Simulation summary

1. NiTi2 (#139): MS2 (remark: doubtful: it includes the strain energy of another functional's geometry) enthalpy of formation -0.28 eV atom⁻¹; vs measured: NiTi2 (Fd-3m): formation enthalpy -20 kcal/mol, or -0.289 eV/atom (298 K)